## trigonal GaAl₅P₄As₂ (space group P3m1), neutral vacancy on the P sublattice (site 4 of 4), 36-site supercell, all Δμ = 0 relative to the elemental phases
BEEF-vdW results
remark: doubtful: it includes the strain energy of another functional's geometry
defect formation energy: 4.13 eV